Sc6PS3 [P2_1/m] by r2SCAN -> plasma frequency 1.61 eV, rms Fermi velocity 1.83 ×10⁵ m/s, resistivity times mean free path 37.0 ×10⁻¹⁶ Ω m², lowest plasma frequency 1.49 eV, highest plasma frequency 1.75 eV, resistivity times mean free path along best axis 34.3 ×10⁻¹⁶ Ω m²